Simulation summary

Compound & Symmetry & System & Theory & Remark & Result \\
\hline
SiGe & P3̄m1, trigonal & (112̄0)-plane biaxial strain: +1.6% & DFT-PBE & - & lattice constant a 3.993 Å; lattice constant c 6.632 Å; density 3.695 g/cm³; mean distance to the nearest neighbour 2.438 Å; shortest distance from Si to its first shell of neighbours 2.413 Å; longest distance from Si to its first shell of neighbours 2.473 Å \\
V₂W₅N₇ & Amm2, orthorhombic & [010], [001] shear strain component = +1.5% & DFT-PBE & - & density of states within about 0.4 eV of the Fermi level 0.502 states/eV per atom; energy relative to the unstrained cell 1.622 meV/atom; shear stress 3.498 GPa \\
CdZnSe2 & P3m1 & - & DFT-PBEsol & - & volume 25.2 Å³/atom \\
ThSbSe & P4/nmm, tetragonal & - & DFT-PBEsol & - & volume 25.8 Å³/atom \\
Cs2LaTa2O8 & P4/mmm & - & MACE-MPA-0 (machine-learned potential) & - & formation energy -2.74 eV/atom \\
Pb₃Zr₃In₂N₂ & P4̄m2, tetragonal & - & DFT-PBEsol & doubtful & density of states within about 0.2 eV of the Fermi level 0.386 states/eV per atom \\
SnGeSi₄ & Imm2, orthorhombic & (001)-plane biaxial strain: +1.5%, cell clamped out of plane & WC & - & calculated band gap 0.24 eV \\
WMoN₂ & P3m1, trigonal & (0001)-plane biaxial strain: +3%, cell clamped out of plane & DFT-r2SCAN & - & density of states within about 0.4 eV of the Fermi level 0.396 states/eV per atom; mean in-plane stress, positive in tension 22.84 GPa \\